Calculated properties

| Formula | Space group | System | Functional | Result |
|---|---|---|---|---|
| KRuBi₂O₆ | R3 | biaxially strained by -3.6% in the (0001) plane, cell otherwise fixed | PET-OMat-S (machine-learned potential) | E(ε) − E(0) 31.09 meV atom⁻¹; mean in-plane stress σ∥ (positive = tensile) -9.382 GPa |
| Ca₃LaSe₄ | Cmmm | -0.75% uniaxial strain parallel to [010] | PET-OMAD-S (machine-learned potential) | E(ε) − E(0) 0.576 meV atom⁻¹; uniaxial stress (tension positive) -0.952 GPa |
| Zr12AlGaO2 | R-3 | +0.5% biaxial strain in the (0001) plane | SevenNet-l3i5 (machine-learned potential) | E(ε) − E(0) 0.497 meV atom⁻¹; mean in-plane stress σ∥ (positive = tensile) 0.768 GPa |
| BaCuTe₂ | P4/nmm | +0.5% biaxial strain parallel to (001) | PET-MAD-S 1.6 (machine-learned potential) | E(ε) − E(0) 0.374 meV atom⁻¹; mean in-plane stress σ∥ (positive = tensile) 0.384 GPa |